## Tl5BiTe4, (110) film, about 9 Å thick (on the ordered crystal's own axes), with In for the outermost Tl
HSE12s results
ionization potential: 4.62 eV

## RbHg2InTe4(010) surface (I222), 13.2 Å thick
DFT-HSE06 results
electron affinity: 3.59 eV

## Mg6Sb2N (Fm-3m)
DFT-HSE06 results
density of states within about 0.4 eV of the Fermi level: 0.374 states/eV per atom

## MgTi2C(10-10) surface (P6_3/mmc), 13.3 Å thick
DFT-HSE06 results
computed band gap: 0.00 eV

## VPd3 (Pm-3m), Nb substituting for V, 1 in 8
DFT-PBEsol results
lattice constant a: 3.850 Å
mean distance from the doped site to its 12 nearest neighbours: 2.731 Å
change in volume per atom: 0.940 %

## Zr2PS2 (R-3m), sheet, 1 layer
BEEF-vdW results
formation energy: -1.47 eV per atom

## Fr2ThI6 (P-3m1)
DFT-r2SCAN results
volume: 50.3 Å³ per atom

## RuCo6Rh2 (Immm)
DFT-PBEsol results
density: 10.95 g/cm³
mean distance to the nearest neighbour: 2.473 Å
lattice constant a: 3.512 Å
lattice constant b: 7.489 Å
lattice constant c: 7.620 Å
mean distance from Rh to its 12 nearest neighbours: 2.519 Å

## TiCu4 (I4/m), Mo_Ti center, 1-in-6 replacement
DFT (LDA) results
density of states within about 0.4 eV of the Fermi level: 0.621 states/eV per atom

## Ba2Ag4InSn3 (P-4m2), neutral In_Ba center, 30-site supercell
DFT-HSE06 results
density of states within about 0.4 eV of the Fermi level: 0.427 states/eV per atom

## BaLa2FeS5 (I4/mcm), neutral V_Ba center, 36-site supercell
DFT-PBEsol results
remark: doubtful: it relaxed to a cell whose proportions differ from the given one's by over 8%
computed gap between filled and empty levels: 0.000 eV

## CuAl7 (Cm), In_Al center (next to 8 Al and 4 Cu), 1-in-42 replacement
r2SCAN+SOC results
density of states within about 0.4 eV of the Fermi level: 0.336 states/eV per atom

## ordered TiTa0.5Nb0.5O4 (Immm)
DFT-PBEsol results
net magnetic moment: 0.08 μB per atom

## Rh2O3(II)-type Al2O3, Te_Al center, 1-in-16 replacement
DFT-PBEsol results
substitution energy: 9.61 eV

## Sn2PbTeO4Br2 (Amm2)
MS0 results
mean electron effective mass: 0.56 electron masses

## Cs2RbNbOF5 (I4mm), In_Nb center, 1-in-4 replacement
DFT-PBEsol results
remark: doubtful: a missing or small moment may come from starting with too little spin, or none
substitution energy: 1.01 eV

## FrAlGe (P4/nmm), Si_Ge center, 1-in-8 replacement
r2SCAN-L results
remark: doubtful: it includes the strain energy of another functional's geometry
substitution energy: 0.35 eV

## Ti3AlC (C2/m)
vdW-DF-cx results
density of states within about 0.4 eV of the Fermi level: 0.683 states/eV per atom

## Cu2Ga6As3PTe4 (Fmm2)
DFT-r2SCAN results
volume: 24.6 Å³ per atom

## Sr2Nb2O7 (C2/m), neutral Sr vacancy, 33-atom cell, from the pure elements
r2SCAN+D3(BJ) results
formation energy: 11.23 eV

## Ta2W4Mo (R-3m), neutral H interstitial, 28-atom cell
r2SCAN+SOC results
density of states within about 0.4 eV of the Fermi level: 0.352 states/eV per atom

## Ta4Co5, (100) film, ≈12-Å-thick layer, film plane {110} in the underlying cubic frame, outermost Co exchanged for Rh
DFT-r2SCAN results
work function: 4.23 eV

## ordered Mo0.5W0.5InO4 (P-1)
DFT-PBEsol results
remark: doubtful: two programs disagree under PBEsol
largest spin moment on one atom: 0.839 μB

## Sr3Zn2Sn2 (Immm)
DFT-HSE06 results
computed band gap: 0.00 eV

## ScBiFe2O6 (Amm2), neutral Sc-on-Fe antisite, 30-atom cell
DFT-PBEsol results
remark: not the ground state
net spin moment of the cell: 25 μB
largest spin moment on one atom: 3.637 μB

## SrRhNiGa2(100) surface (I-4m2), 4.1 Å thick
DFT-PBEsol results
density of states within about 0.2 eV of the Fermi level: 0.700 states/eV per atom

## Ca2Au3Al4Si2 (Cmmm)
DFT (LDA) results
computed band gap: 0.00 eV

## Mg2BiVO6 (Cmcm), Cl_O center (4-fold site), 1-in-24 replacement
vdW-DF-cx results
remark: doubtful: it includes the strain energy of another functional's geometry
substitution energy: 3.20 eV

## Ca5Sc3 (Cmmm)
DFT (LDA) results
remark: doubtful: it includes the strain energy of another functional's geometry
formation energy: 0.26 eV per atom

## RbCuO (I4/mmm), Zn_Cu center, 1-in-12 replacement
DFT-HSE06 results
remark: doubtful: a missing or small moment may come from starting with too little spin, or none
computed gap between filled and empty levels: 0.000 eV

## K3F2Br(100) surface (Immm), 4.3 Å thick
DFT-PBEsol results
electron affinity: 1.13 eV

## ordered YSc4Al0.5Ga0.5N6 (Cm)
r2SCAN+rVV10 results
computed band gap: 0.54 eV